Computed values

Q: What does PBEsol give for ordered In0.4Al0.6Sb (space group R3m, #160)?
A: The lattice constant a is 4.454 Å, the cell parameter along the c axis is 54.57 Å, the density is 4.886 g/cm^3 and the mean nearest-neighbor separation is 2.692 Å.